[LAK] Zr6FeAs2 (space group P-62m): density of states within about 0.4 eV of the Fermi energy = 0.842 states/eV per atom
[DFT (LDA)] GeSi5 (space group R32), (0001) surface, 12.7 Å film, hydrogen-capped: calculated min. direct gap = 1.202 eV
[BLYP] Cu1 In1 Nb1 Rh1 (space group F-43m), (110) slab, t_film = 6.7 Å (remark: doubtful: it includes the strain energy of another functional's geometry): surface formation energy = 1.12 J/m²
[DFT (r2SCAN)] Ga1 Mg1 Pt5 (space group P4/mmm), neutral Mg-site vacancy, supercell of 28 atoms: density of states within about 0.4 eV of the Fermi energy = 0.740 states/eV per atom
[AM05] Ga1 Ni2 O4 (space group I41/amd), Co-for-Ni substitution, 1 out of 8 (remark: doubtful: it includes the strain energy of another functional's geometry): substitution energy E_sub = -0.72 eV
[DFT (r2SCAN)] Ca4OCl6 (space group P63mc), N substituting for O, 1 in 4 (remark: doubtful): highest spin moment of any atom = 0.795 μ_B
[DFT (r2SCAN)] bcc gold, Re on a lattice site, 1 out of 32: density of states within about 0.4 eV of the Fermi energy = 0.298 states/eV per atom, spin polarisation near the Fermi level = 3.85 %, net spin magnetisation per cell = 2.877 μ_B, highest spin moment of any atom = 2.452 μ_B
[DFT (r2SCAN)] Ag4 Ti1 (space group I4/m), (100) slab, t_film = 12.8 Å (remark: doubtful: the average over energy may be far from the value at the Fermi level itself, and can even change the other way): density of states within about 0.2 eV of the Fermi energy = 0.645 states/eV per atom
[rVV10] Se1 Te1 W1 (space group Pmmn), two-dimensional crystal, N = 2 layers: E_vac − E_VBM = 4.91 eV
[DFT-PBEsol] Ge3 Mo4 Si5 (space group P4mm), neutral Si-site vacancy (site 5 of 5), supercell of 48 atoms: density of states within about 0.4 eV of the Fermi energy = 0.279 states/eV per atom
[DFT-PBEsol] Fe1 Si1 Y1 (space group P4/nmm): density of states within about 0.2 eV of the Fermi energy = 0.962 states/eV per atom
[DFT-PBEsol] MoPt2-type WPt2, Zr-for-W substitution, 1 out of 9: density of states within about 0.4 eV of the Fermi energy = 0.493 states/eV per atom